Calculations on In₃AlAs₃Sb (space group Pmm2, No. 25) (at p = 1 GPa) with DFT-HSE06 (remark: without LO-TO splitting) yield a highest-frequency Γ mode without LO–TO splitting of 346 1/cm.